Simulation summary

When tetragonal LuFe2Si2(100) surface [I4/mmm] (7.7 Å slab) is calculated with PET-OMat-S (machine-learned potential), the surface formation energy is 2.2 J/m².